Relaxed structures from a DFT study of H on Sb's site in Al8SbAs7 (F-43m)

They can include metastable forms and reference structures, such as a clean host or a free molecule. Learned potentials proposed many of the starting structures, and made any amorphous part.

A periodic cell (Al64As56HSb7, charge +2), relaxed in r2SCAN:
128
Lattice="-11.485 0 11.485 0 11.485 11.485 -11.485 11.485 0" pbc="T T T"
As -8.658 8.65 0.034
As -2.872 0.034 2.871
As -0.045 2.861 2.869
As -8.615 5.746 2.868
As -2.874 5.726 2.865
As -11.452 8.62 2.87
As -5.755 8.606 2.869
As -8.627 11.442 2.87
Al -4.313 4.306 4.306
Al -7.177 7.169 4.31
Al -10.065 10.057 4.36
Al -12.91 12.9 4.358
As -2.875 2.866 5.739
As -5.745 5.735 5.74
Sb -0.013 5.743 5.75
As -8.615 8.606 5.74
As -2.88 8.602 5.736
Sb -5.752 0.006 5.752
As -14.36 8.604 5.763
As -11.488 11.478 5.776
Sb -5.73 11.477 5.76
As -8.616 14.349 5.762
Al -7.179 4.309 7.169
Al -9.998 7.235 7.242
Al -4.317 7.171 7.168
Al -12.925 10.04 7.199
Al -7.241 9.99 7.241
Al -10.05 12.915 7.199
Al -15.73 12.974 7.247
Al -12.982 15.723 7.245
As -8.636 0.049 8.62
As -5.752 2.869 8.613
As -14.356 5.731 8.625
As -8.614 5.733 8.612
As -2.879 5.742 8.612
As -17.229 8.612 8.625
As -11.492 8.604 8.622
As -5.741 8.605 8.612
As -0.059 8.626 8.62
As -14.36 11.475 8.621
As -8.614 11.481 8.621
As -5.741 14.344 8.626
As -11.486 14.35 8.62
As -8.622 17.218 8.626
As -2.828 11.472 8.655
Al -10.081 4.33 10.03
Al -7.248 7.24 9.991
Al -9.997 9.988 9.996
Al -4.336 10.073 10.031
Al -12.98 12.972 9.999
Al -15.731 15.722 9.993
Al -12.922 7.171 10.056
Al -15.787 10.044 10.057
Al -18.626 12.908 10.062
Al -7.18 12.913 10.056
Al -10.053 15.777 10.057
Al -12.917 18.617 10.062
As -8.63 2.865 11.444
As -2.878 8.616 11.445
As -11.485 5.743 11.487
Sb -5.749 5.736 11.476
As -14.356 8.607 11.484
As -8.618 8.609 11.492
As -17.214 11.482 11.489
Sb -11.488 11.479 11.489
As -5.752 11.476 11.487
As -8.615 14.347 11.484
As -2.788 14.264 11.484
As -14.36 14.35 11.492
As -11.492 17.203 11.488
Sb -5.73 17.205 11.48
Al -12.935 4.319 12.889
Al -10.057 7.178 12.918
Al -7.186 10.049 12.918
Al -18.63 10.057 12.911
Al -15.786 12.916 12.926
Al -4.327 12.926 12.891
Al -12.924 15.776 12.926
Al -10.066 18.622 12.91
Al -15.735 7.232 12.974
Al -12.982 9.989 12.98
Al -9.996 12.974 12.979
Al -18.718 15.737 13.001
Al -7.24 15.726 12.975
Al -15.748 18.706 13.002
Al -21.296 13.167 13.165
Al -13.17 21.293 13.156
As -8.621 5.744 14.36
As -11.483 8.61 14.355
As -5.757 8.608 14.361
As -14.357 11.485 14.359
As -8.618 11.474 14.355
As -17.226 14.347 14.361
As -11.493 14.348 14.359
As -5.734 14.351 14.35
As -14.359 17.212 14.362
Al -12.981 7.233 15.72
Al -15.738 9.99 15.727
Al -7.241 12.974 15.72
Al -9.997 15.73 15.725
Al -10.059 10.052 15.789
Al -12.922 12.914 15.795
Al -18.71 12.986 15.757
Al -21.461 15.737 15.753
Al -15.8 15.788 15.812
Al -18.664 18.652 15.808
Al -12.998 18.701 15.756
Al -15.749 21.449 15.753
As -8.624 8.613 17.227
As -11.489 11.48 17.221
As -14.356 14.346 17.231
As -8.61 14.357 17.22
As -17.232 17.221 17.236
Sb -11.484 17.206 17.244
Al -12.949 10.068 18.629
Al -10.074 12.942 18.627
Al -12.986 15.703 18.749
Al -18.651 15.792 18.674
Al -15.803 18.642 18.675
Al -21.466 18.719 18.729
Al -18.729 21.456 18.727
Al -15.71 12.975 18.75
As -11.479 14.306 20.137
Al -21.398 21.388 21.339
Al -15.693 15.683 21.485
Al -18.727 18.717 21.475
Al -12.807 12.801 21.578
H -11.771 11.767 22.426

A periodic cell (Al64As56HSb7, charge +2), relaxed in r2SCAN:
128
Lattice="-11.485 0 11.485 0 11.485 11.485 -11.485 11.485 0" pbc="T T T"
As -2.824 2.819 0.009
Sb -5.733 5.726 0.009
As -8.634 8.626 0.044
As -2.874 0.038 2.866
As -5.741 2.871 2.876
As -0.053 2.862 2.861
As -8.617 5.746 2.878
As -2.877 5.739 2.878
As -11.451 8.622 2.865
As -5.753 8.613 2.878
As -8.637 11.446 2.857
Al -4.316 4.312 4.313
Al -7.177 7.173 4.316
Al -10.064 10.059 4.355
Al -12.913 12.903 4.355
Sb -5.748 0.009 5.749
As -8.615 2.871 5.749
As -2.875 2.868 5.74
As -5.745 5.74 5.747
Sb -0.013 5.737 5.743
As -8.615 8.611 5.741
Sb -11.487 5.725 5.764
As -14.358 8.608 5.758
As -2.875 8.613 5.753
As -11.489 11.48 5.771
Sb -5.728 11.486 5.766
As -8.619 14.347 5.756
Al -7.18 4.311 7.176
Al -9.998 7.239 7.243
Al -4.315 7.176 7.176
Al -12.923 10.043 7.197
Al -7.24 9.994 7.243
Al -10.051 12.915 7.196
Al -15.729 12.976 7.248
Al -12.981 15.724 7.247
As -8.629 0.04 8.621
As -5.752 2.868 8.617
As -14.357 5.736 8.624
As -8.613 5.739 8.615
As -2.876 5.743 8.617
As -17.225 8.609 8.623
As -11.492 8.608 8.623
As -5.739 8.612 8.616
As -0.048 8.617 8.622
As -14.358 11.477 8.621
As -8.614 11.484 8.623
As -5.742 14.345 8.626
As -11.485 14.35 8.62
As -8.617 17.212 8.623
As -11.484 2.821 8.667
As -2.807 11.482 8.686
Al -10.08 4.335 10.031
Al -7.245 7.244 9.996
Al -9.996 9.99 9.997
Al -4.331 10.077 10.038
Al -12.979 12.972 10
Al -15.73 15.723 9.996
Al -12.922 7.173 10.056
Al -15.784 10.044 10.056
Al -18.624 12.905 10.064
Al -7.18 12.915 10.058
Al -10.05 15.774 10.057
Al -12.912 18.615 10.067
As -8.632 2.864 11.439
As -2.874 8.616 11.447
As -11.488 5.746 11.489
Sb -5.75 5.735 11.478
As -14.356 8.608 11.486
As -8.618 8.612 11.495
As -17.21 11.481 11.49
Sb -11.487 11.48 11.492
As -5.752 11.48 11.491
As -14.359 14.35 11.495
As -8.614 14.348 11.488
As -11.49 17.198 11.491
Al -12.945 4.334 12.897
Al -10.059 7.18 12.919
Al -18.626 10.059 12.915
Al -7.186 10.051 12.921
Al -15.784 12.915 12.928
Al -4.337 12.936 12.897
Al -12.923 15.774 12.93
Al -10.067 18.615 12.914
Al -15.736 7.24 12.981
Al -12.982 9.991 12.982
Al -9.997 12.974 12.983
Al -18.722 15.732 13
Al -7.244 15.728 12.982
Al -15.746 18.705 13.002
Al -21.335 13.147 13.127
Al -13.162 21.307 13.146
As -8.622 5.743 14.357
As -11.483 8.613 14.359
As -5.755 8.608 14.359
As -14.356 11.485 14.364
As -8.618 11.476 14.36
As -17.226 14.346 14.36
As -11.492 14.348 14.365
As -14.359 17.211 14.364
Al -12.981 7.244 15.732
Al -15.735 9.995 15.738
Al -7.247 12.977 15.729
Al -21.464 15.731 15.742
Al -9.998 15.729 15.736
Al -15.746 21.452 15.748
Al -10.058 10.052 15.792
Al -12.922 12.915 15.801
Al -18.715 12.983 15.751
Al -15.8 15.785 15.813
Al -18.662 18.649 15.804
Al -12.995 18.703 15.753
As -8.621 8.609 17.225
As -11.486 11.481 17.226
As -14.355 14.345 17.238
As -17.231 17.22 17.234
Al -12.94 10.077 18.647
Al -10.08 12.938 18.64
Al -18.651 15.786 18.667
Al -15.799 18.645 18.669
Al -21.463 18.707 18.721
Al -18.719 21.453 18.72
Al -15.7 12.972 18.766
Al -12.985 15.703 18.755
Al -21.323 21.315 21.305
Al -15.711 15.703 21.481
Al -18.715 18.705 21.47
Al -12.824 12.848 21.635
H -11.831 11.917 22.619

A periodic cell (Al32As28HSb3, charge +2), relaxed in r2SCAN with forces of up to 0.13 eV/Å left:
64
Lattice="0 11.485 0 -11.485 0 0 0 0 11.485" pbc="T T T"
As -2.88 2.865 0.043
Sb -5.734 5.764 0.011
As -0.009 5.762 0.003
As -8.628 8.627 0.041
H -0.395 11.125 0.367
Al -1.342 10.167 1.329
Al -1.438 4.351 1.425
Al -7.143 10.064 1.429
Al -4.334 1.42 1.458
Al -7.24 4.262 1.501
Al -10.077 7.175 1.453
Al -4.212 7.287 1.484
Al -9.858 1.644 1.657
As -2.815 0.019 2.807
As -0.001 8.688 2.801
As -5.745 2.882 2.872
As -0.05 2.872 2.867
As -8.621 5.759 2.87
As -2.874 5.757 2.862
As -5.739 8.625 2.865
As -8.632 11.449 2.863
Al -1.497 7.286 4.203
Al -4.214 10.007 4.207
Al -1.462 1.422 4.32
Al -7.24 1.515 4.254
Al -9.985 4.263 4.256
Al -4.316 4.331 4.309
Al -7.172 7.186 4.308
Al -10.081 10.038 4.316
As -0.01 0.004 5.731
As -2.879 2.878 5.733
As -5.749 5.754 5.737
Sb -0.019 5.767 5.724
As -8.625 8.623 5.733
As -2.875 8.625 5.732
Sb -5.736 11.484 5.725
As -8.621 2.878 5.754
Al -10.072 1.429 7.144
Al -1.44 10.064 7.137
Al -4.263 1.513 7.229
Al -7.174 4.325 7.169
Al -1.509 4.26 7.229
Al -9.988 7.237 7.23
Al -4.319 7.183 7.161
Al -7.24 9.992 7.227
As -8.636 0.043 8.627
As -11.458 2.861 8.628
As -5.758 2.877 8.614
As -8.625 5.737 8.613
As -2.876 5.758 8.609
As -5.747 8.621 8.611
As -0.052 8.628 8.621
As -2.877 11.449 8.626
Al -9.855 9.834 9.845
Al -1.663 1.639 9.854
Al -4.262 4.264 9.975
Al -7.239 7.233 9.976
Al -7.154 1.431 10.062
Al -10.074 4.346 10.063
Al -1.462 7.171 10.07
Al -4.331 10.033 10.069
As -8.638 2.864 11.448
As -5.739 0.006 11.482
As -2.811 8.688 11.474

A periodic cell (Al64As56HSb7, charge +2), relaxed in r2SCAN:
128
Lattice="-11.485 0 11.485 0 11.485 11.485 -11.485 11.485 0" pbc="T T T"
As -2.865 2.859 0.045
Sb -5.742 5.739 0.013
As -8.621 8.616 0.045
As -2.82 0.001 2.82
As -11.483 8.664 2.819
As -5.739 2.868 2.875
As -0.043 2.859 2.866
As -8.613 5.742 2.875
As -2.873 5.732 2.874
As -5.748 8.607 2.875
As -8.622 11.438 2.868
Al -4.314 4.305 4.315
Al -7.178 7.168 4.315
Al -10.076 10.03 4.332
Al -12.937 12.893 4.334
Sb -5.732 0.002 5.732
As -2.874 2.869 5.74
As -5.743 5.738 5.744
Sb -0.013 5.739 5.744
As -14.351 8.618 5.742
As -8.613 8.608 5.74
As -2.874 8.608 5.749
As -11.483 11.483 5.749
Sb -5.743 11.472 5.744
As -8.616 2.869 5.751
As -8.616 14.351 5.75
Al -7.176 4.308 7.176
Al -9.996 7.237 7.24
Al -4.315 7.169 7.178
Al -7.243 9.988 7.244
Al -12.917 10.053 7.177
Al -10.055 12.914 7.184
Al -15.731 12.976 7.243
Al -12.981 15.724 7.245
As -8.635 0.037 8.634
As -11.449 2.856 8.63
As -5.751 2.869 8.616
As -14.353 5.749 8.616
As -8.614 5.733 8.614
As -2.875 5.742 8.614
As -17.218 8.615 8.616
As -11.488 8.616 8.612
As -5.74 8.608 8.613
As -0.044 8.616 8.623
As -2.866 11.438 8.624
As -14.352 11.48 8.613
As -8.614 11.487 8.615
As -11.48 14.353 8.615
As -5.75 14.351 8.617
As -8.616 17.218 8.617
Al -12.919 7.192 10.047
Al -7.241 7.238 9.995
Al -9.992 9.992 9.992
Al -15.778 10.052 10.047
Al -12.976 12.977 9.993
Al -15.731 15.728 9.995
Al -10.063 4.352 10.062
Al -4.332 10.03 10.076
Al -18.619 12.907 10.064
Al -7.183 12.914 10.056
Al -10.055 15.786 10.056
Al -12.938 18.637 10.075
As -8.631 2.855 11.447
As -11.486 5.766 11.486
Sb -5.729 5.754 11.485
As -14.355 8.614 11.483
As -8.612 8.616 11.488
As -2.82 8.662 11.483
As -17.204 11.482 11.488
Sb -11.483 11.484 11.483
As -5.749 11.483 11.484
As -14.352 14.357 11.489
As -8.614 14.353 11.481
As -11.483 17.22 11.484
H -11.868 22.578 11.865
Al -12.838 21.614 12.837
Al -12.907 4.349 12.909
Al -10.047 7.192 12.919
Al -18.62 10.059 12.911
Al -7.177 10.052 12.918
Al -15.778 12.923 12.919
Al -4.333 12.892 12.938
Al -12.916 15.794 12.917
Al -10.075 18.637 12.939
Al -15.727 7.24 12.979
Al -12.975 9.995 12.975
Al -9.993 12.977 12.977
Al -18.71 15.744 12.993
Al -7.244 15.724 12.982
Al -15.705 18.75 12.982
Al -21.317 13.133 13.154
As -8.615 5.75 14.354
As -11.483 8.614 14.355
As -5.741 8.618 14.352
As -14.355 11.486 14.356
As -8.613 11.48 14.352
As -17.219 14.353 14.353
As -11.488 14.357 14.352
As -14.35 17.227 14.351
Al -12.979 7.241 15.727
Al -15.728 9.99 15.729
Al -18.714 12.993 15.74
Al -7.243 12.976 15.731
Al -21.459 15.739 15.741
Al -9.996 15.729 15.732
Al -12.981 18.751 15.703
Al -15.706 21.473 15.707
Al -10.047 10.051 15.778
Al -12.919 12.923 15.778
Al -15.793 15.807 15.793
Al -18.649 18.662 15.793
As -8.615 8.616 17.219
As -11.487 11.482 17.204
As -14.353 14.353 17.219
As -17.226 17.229 17.226
Sb -11.486 17.24 17.213
Al -12.91 10.059 18.62
Al -10.064 12.907 18.619
Al -15.792 18.662 18.649
Al -15.739 12.993 18.715
Al -12.992 15.745 18.709
Al -18.655 15.799 18.655
Al -21.459 18.714 18.715
Al -18.713 21.461 18.713
Al -13.156 13.136 21.316
Al -21.331 21.308 21.333
Al -15.739 15.739 21.459
Al -18.714 18.714 21.46

A periodic cell (Al32As28HSb3), relaxed in r2SCAN with forces of up to 0.13 eV/Å left:
64
Lattice="0 11.485 0 -11.485 0 0 0 0 11.485" pbc="T T T"
As -2.782 2.737 0.04
As -8.673 2.778 0.012
Sb -5.751 5.733 0.013
As -0.013 5.726 0.036
As -2.82 8.67 0.037
As -5.731 11.464 0.031
Al -1.41 10.438 1.22
Al -1.478 4.292 1.443
Al -10.112 7.237 1.433
Al -7.192 10.044 1.424
Al -4.329 1.451 1.486
Al -7.282 4.234 1.51
Al -4.233 7.257 1.506
Al -10.017 1.507 1.619
As -0.068 8.766 2.755
As -2.889 0.025 2.896
As -0.071 2.846 2.918
As -5.778 2.881 2.908
As -2.886 5.733 2.895
As -8.666 5.763 2.855
As -5.774 8.605 2.876
As -8.649 11.435 2.898
Al -1.486 7.283 4.208
Al -4.239 9.968 4.239
Al -7.248 1.492 4.301
Al -9.996 4.251 4.27
Al -7.191 7.145 4.309
Al -10.106 10.011 4.331
Al -1.479 1.394 4.386
Al -4.318 4.301 4.356
As -8.631 8.576 5.737
As -8.64 2.868 5.782
As -2.879 2.858 5.813
As -5.763 5.725 5.769
Sb -0.047 5.712 5.776
As -2.887 8.588 5.76
Sb -5.683 11.478 5.772
As -0.009 11.46 5.786
Al -10.071 1.422 7.232
Al -7.17 4.282 7.214
Al -4.303 7.125 7.201
Al -7.195 9.938 7.199
Al -1.451 10.011 7.202
Al -9.989 7.194 7.259
Al -4.174 1.45 7.361
Al -1.467 4.146 7.371
As -8.518 0.002 8.542
As -5.75 8.563 8.628
As -0.012 8.594 8.636
As -5.727 2.848 8.664
As -8.639 5.685 8.654
As -2.858 5.717 8.669
As -0.05 2.665 8.82
As -2.77 11.41 8.768
Al -10.047 10.146 9.864
Al -7.299 7.243 10.013
Al -7.153 1.384 10.072
Al -10.109 4.248 10.078
Al -4.193 4.178 10.056
Al -1.442 7.173 10.104
Al -4.319 9.991 10.075
H -11.026 11.414 10.264
Al -1.187 0.912 10.515
As -8.726 8.725 11.461

A periodic cell (Al32As28HSb3, charge -2), relaxed in r2SCAN:
64
Lattice="0 11.485 0 -11.485 0 0 0 0 11.485" pbc="T T T"
As -11.461 5.742 0.021
Sb -5.752 5.74 0.028
As -5.708 11.483 0.018
As -8.758 2.669 0.087
As -2.717 8.741 0.098
Al -10.403 0.8 1.282
Al -4.257 1.439 1.44
Al -1.401 4.255 1.431
Al -10.048 7.232 1.445
Al -1.118 10.48 1.391
Al -7.307 4.164 1.468
Al -4.166 7.267 1.482
Al -7.16 10.034 1.45
As -11.467 2.727 2.778
As -2.847 0.024 2.899
As -5.732 2.87 2.866
As -8.613 5.741 2.858
As -2.835 5.713 2.87
As -5.716 8.588 2.882
As -11.482 8.671 2.86
As -8.624 11.431 2.861
Al -7.253 1.477 4.218
Al -10.01 4.201 4.192
Al -1.455 7.242 4.231
Al -4.222 9.995 4.249
Al -1.437 1.449 4.332
Al -4.299 4.309 4.315
Al -7.164 7.152 4.324
Al -10.019 10.008 4.34
As -8.602 2.885 5.731
As -2.853 8.594 5.75
As -11.464 11.482 5.748
Sb -5.743 -0.001 5.752
As -2.862 2.897 5.778
Sb -11.471 5.735 5.774
As -5.727 5.736 5.765
As -8.588 8.582 5.801
Al -10.03 1.444 7.184
Al -7.179 4.324 7.202
Al -4.292 7.171 7.205
Al -1.423 10.043 7.185
Al -4.242 1.499 7.261
Al -1.465 4.23 7.31
Al -10.009 7.282 7.344
Al -7.222 9.993 7.289
As -8.605 0.03 8.634
As -5.737 2.89 8.643
As -2.855 11.466 8.6
As -0.011 2.778 8.685
As -8.627 5.728 8.68
As -2.835 5.775 8.661
As -5.715 8.609 8.66
As -11.459 8.773 8.757
Al -4.19 4.228 10.027
Al -7.292 7.302 10.047
Al -1.234 1.086 10.142
Al -7.183 1.445 10.087
Al -10.05 4.223 10.11
Al -1.405 7.242 10.112
Al -4.24 10.041 10.098
Al -10.287 10.613 10.256
As -2.746 2.776 11.449
H -1.452 11.452 11.428
As -8.727 8.782 11.472

A periodic cell (Al64As56HSb7, charge -1, atomic moments summing to 0.4 μB), relaxed in r2SCAN:
128
Lattice="-11.485 0 11.485 0 11.485 11.485 -11.485 11.485 0" pbc="T T T"
H -11.746 11.144 1.271
As -0.016 2.668 2.651
As -5.722 2.882 2.865
As -8.601 5.763 2.866
Al -4.293 4.331 4.304
Al -7.157 7.197 4.305
Al -10.038 10.055 4.264
Al -12.923 12.93 4.266
As -8.587 2.898 5.725
As -2.854 2.888 5.728
As -5.714 5.773 5.737
As -8.6 8.632 5.729
As -11.504 11.467 5.708
As -8.655 14.315 5.684
Sb -11.485 5.714 5.77
Sb -17.249 11.483 5.765
Al -10.075 12.897 7.143
Al -7.146 4.341 7.159
Al -4.282 7.207 7.179
Al -9.98 7.251 7.22
Al -12.926 10.046 7.155
Al -7.211 10.001 7.231
Al -15.718 12.992 7.22
Al -12.972 15.76 7.235
As -8.61 0.039 8.592
As -11.453 2.869 8.602
As -5.711 2.904 8.594
As -8.584 5.77 8.596
As -2.831 5.8 8.632
As -11.498 8.608 8.599
As -5.689 8.653 8.631
As -14.361 11.472 8.6
As -8.622 11.485 8.6
As -11.485 14.349 8.601
As -5.758 14.339 8.598
As -8.63 17.212 8.598
Al -10.012 4.306 10.013
Al -12.917 7.156 10.043
Al -7.206 7.259 9.983
Al -9.996 9.985 9.977
Al -15.813 10.055 10.044
Al -7.182 12.909 10.046
Al -18.66 12.962 10.012
Al -12.985 12.975 9.979
Al -15.709 15.767 9.984
Al -10.063 15.791 10.047
Al -4.243 10.102 10.071
Al -12.871 18.733 10.074
As -8.75 2.732 11.432
As -11.49 5.713 11.459
As -14.358 8.612 11.459
As -8.619 8.608 11.481
As -17.255 11.481 11.458
Sb -11.486 11.482 11.478
As -5.747 11.485 11.485
As -14.36 14.352 11.482
As -8.613 14.357 11.478
Sb -17.247 17.208 11.498
As -11.485 17.227 11.486
As -14.268 20.19 11.537
Al -22.023 12.422 12.244
Al -12.928 4.274 12.916
Al -10.072 7.151 12.89
Al -7.183 10.049 12.911
Al -18.7 10.053 12.919
Al -15.82 12.901 12.89
Al -4.306 12.926 12.902
Al -18.821 15.633 12.908
Al -12.922 15.79 12.911
Al -10.049 18.667 12.909
Al -15.732 7.242 12.971
Al -12.986 9.986 12.97
Al -9.991 12.98 12.976
Al -7.231 15.74 12.978
Al -15.717 18.737 12.978
Al -12.909 21.533 13.148
As -20.301 11.484 14.139
As -8.657 5.684 14.316
As -14.342 5.75 14.347
As -17.222 8.632 14.346
As -11.478 8.611 14.343
As -14.359 11.493 14.343
As -17.284 14.313 14.318
As -5.78 8.583 14.356
As -8.61 11.483 14.355
As -2.941 11.485 14.399
As -11.487 14.36 14.354
As -14.386 17.19 14.357
As -11.483 20.02 14.416
Al -18.85 12.899 15.607
Al -21.554 15.604 15.605
Al -12.973 7.247 15.743
Al -15.728 10.002 15.743
Al -7.222 12.988 15.723
Al -9.982 15.749 15.721
Al -10.06 10.056 15.79
Al -12.916 12.913 15.791
Al -15.848 15.746 15.774
Al -18.708 18.605 15.773
Al -13.01 18.664 15.764
Al -15.783 21.442 15.756
As -8.631 8.595 17.213
Sb -17.249 11.523 17.194
As -11.475 11.496 17.224
As -14.374 14.339 17.216
Sb -22.937 17.208 17.196
As -17.259 17.194 17.212
As -14.385 20.069 17.242
As -14.322 8.651 17.254
Al -10.029 12.95 18.634
Al -18.699 15.756 18.624
Al -12.889 10.089 18.718
Al -12.993 15.695 18.734
Al -15.827 18.627 18.662
Al -18.755 21.459 18.73
Al -15.69 12.947 18.765
Al -21.504 18.769 18.767
As -14.371 17.209 20.096
As -17.244 20.083 20.096
As -14.209 11.548 20.228
As -22.908 20.256 20.232
Al -15.726 15.69 21.477
Al -18.767 18.731 21.477
Al -12.595 12.899 21.739
Al -21.53 21.866 21.732
As -14.314 14.304 22.955
Sb -17.228 17.229 22.953
As -20.153 20.144 22.958

A periodic cell (Al32As28HSb3, charge -1, atomic moments summing to 0.3 μB), relaxed in r2SCAN with forces of up to 0.22 eV/Å left:
64
Lattice="0 11.485 0 -11.485 0 0 0 0 11.485" pbc="T T T"
As -8.799 2.687 0.035
As -2.947 2.906 0.033
As -0.021 5.72 0.025
As -5.773 11.466 0.029
Sb -5.788 5.745 0.062
As -8.63 8.593 0.07
As -2.752 8.726 0.073
Al -10.509 0.838 0.973
Al -1.119 10.247 1.394
Al -4.331 1.398 1.458
Al -7.344 4.135 1.468
Al -1.449 4.272 1.467
Al -10.061 7.13 1.477
Al -4.202 7.275 1.511
Al -7.187 10.014 1.497
As -0.023 2.667 2.718
As -8.752 11.445 2.766
As -2.831 11.466 2.84
As -5.782 2.837 2.877
As -8.635 5.68 2.896
As -2.874 5.732 2.903
As -11.464 8.61 2.886
As -5.731 8.594 2.926
Al -7.328 1.434 4.193
Al -10.059 4.127 4.178
Al -1.46 1.426 4.304
Al -4.351 4.298 4.314
Al -7.19 7.138 4.338
Al -1.504 7.265 4.262
Al -10.035 10.023 4.333
Al -4.218 9.999 4.268
As -8.649 2.834 5.737
As -2.896 2.874 5.749
Sb -11.469 5.759 5.73
Sb -5.762 0.001 5.757
As -5.752 5.732 5.777
As -8.608 8.597 5.791
As -2.851 8.638 5.809
As -0.013 11.472 5.753
Al -10.075 1.407 7.197
Al -7.21 4.292 7.175
Al -1.527 4.299 7.212
Al -4.324 7.195 7.204
Al -4.241 1.496 7.289
Al -10.011 7.281 7.333
Al -7.266 10.005 7.302
Al -1.401 10.076 7.261
As -5.782 2.867 8.637
As -0.006 2.932 8.563
As -8.619 5.732 8.647
As -2.883 5.777 8.645
As -2.784 0.051 8.741
As -5.723 8.641 8.666
As -8.696 11.465 8.701
As -11.454 8.738 8.8
Al -4.306 4.285 10.002
Al -7.251 7.253 10.02
Al -7.232 1.426 10.081
Al -1.415 1.661 10.089
Al -10.057 4.277 10.085
Al -1.436 7.209 10.103
Al -4.272 10.071 10.124
Al -10.092 10.249 10.438
H -0.229 1.323 11.149

A periodic cell (Al64As56HSb7, charge -1, atomic moments summing to 0.4 μB), relaxed in r2SCAN:
128
Lattice="-11.485 0 11.485 0 11.485 11.485 -11.485 11.485 0" pbc="T T T"
Sb -5.76 5.764 0.003
As -8.607 8.6 0.033
As -8.741 11.452 2.74
As -11.489 14.142 2.678
As -5.726 2.87 2.884
As -8.59 5.731 2.894
As -2.85 5.732 2.892
As -11.455 8.603 2.872
As -5.712 8.601 2.904
Al -4.295 4.311 4.328
Al -7.149 7.167 4.335
Al -10.009 10.025 4.301
Al -12.926 12.926 4.277
Sb -11.483 5.769 5.72
As -11.49 11.462 5.712
As -8.65 14.318 5.696
As -8.601 2.872 5.759
As -5.713 5.745 5.77
As -8.581 8.604 5.768
As -14.342 14.356 5.753
Al -7.155 4.313 7.188
Al -9.976 7.228 7.247
Al -4.28 7.185 7.204
Al -12.915 10.047 7.157
Al -10.07 12.891 7.152
Al -15.728 12.976 7.24
Al -12.97 15.748 7.249
Al -7.2 9.99 7.255
As -8.594 5.736 8.629
As -11.494 8.602 8.609
As -14.357 11.462 8.612
As -8.614 11.481 8.61
As -11.477 14.342 8.612
As -17.215 14.357 8.627
As -5.772 14.351 8.594
As -8.629 17.21 8.604
As -5.686 8.635 8.652
As -14.319 17.261 8.651
Al -7.205 7.237 10
Al -9.991 9.98 9.986
Al -18.691 12.927 10.042
Al -12.983 12.969 9.988
Al -15.721 15.749 10
Al -10.03 4.274 10.051
Al -12.919 7.159 10.051
Al -15.812 10.047 10.056
Al -4.236 10.072 10.099
Al -7.176 12.907 10.053
Al -10.061 15.789 10.059
Al -12.884 18.728 10.086
H -11.795 1.204 11.147
As -11.496 5.71 11.472
As -14.36 8.602 11.476
As -8.615 8.602 11.489
As -17.256 11.463 11.479
Sb -11.486 11.475 11.486
As -5.736 11.483 11.488
As -20.291 14.145 11.476
As -14.359 14.343 11.494
As -8.61 14.35 11.484
As -2.934 14.405 11.492
Sb -17.242 17.198 11.522
As -11.476 17.228 11.495
As -14.203 20.234 11.556
Al -22.005 12.249 12.433
Al -12.913 4.271 12.939
Al -10.071 7.149 12.899
Al -7.176 10.05 12.911
Al -15.818 12.891 12.901
Al -4.305 12.912 12.925
Al -18.842 15.611 12.908
Al -12.913 15.791 12.911
Al -10.028 18.644 12.941
Al -12.598 21.75 12.928
Al -15.719 7.224 12.995
Al -18.664 10.023 12.962
Al -12.984 9.979 12.981
Al -9.99 12.973 12.981
Al -7.225 15.725 12.985
Al -15.686 18.767 12.955
As -8.652 5.686 14.319
As -5.759 8.595 14.345
As -2.835 11.476 14.313
As -17.275 14.32 14.319
As -14.369 17.213 14.34
As -11.481 8.602 14.356
As -14.36 11.482 14.357
As -8.611 11.475 14.36
As -11.487 14.351 14.36
Al -18.81 12.914 15.644
Al -21.548 15.61 15.615
Al -7.232 12.979 15.739
Al -9.984 15.727 15.743
Al -12.992 18.731 15.7
Al -15.729 21.474 15.694
Al -12.967 7.234 15.767
Al -15.712 9.989 15.771
Al -10.061 10.05 15.797
Al -12.917 12.908 15.794
Al -15.839 15.774 15.755
Al -18.694 18.618 15.765
As -8.628 8.595 17.215
Sb -17.24 11.511 17.213
As -11.483 11.484 17.236
As -14.377 14.354 17.196
Sb -22.93 17.199 17.216
As -17.252 17.208 17.205
As -14.369 20.096 17.213
Sb -17.226 22.958 17.23
As -14.314 8.634 17.285
Al -18.7 15.772 18.618
Al -15.822 18.66 18.634
Al -12.868 10.072 18.738
Al -10.045 12.915 18.665
Al -15.71 12.976 18.743
Al -13.005 15.762 18.671
Al -18.762 21.474 18.729
Al -21.5 18.768 18.776
As -11.479 14.413 20.029
As -8.657 11.478 20.136
As -14.378 17.24 20.078
As -17.243 20.095 20.089
As -14.264 11.537 20.19
As -22.896 20.236 20.259
Al -12.915 13.143 21.534
Al -15.778 15.756 21.451
Al -18.751 18.726 21.466
Al -21.519 21.755 21.869
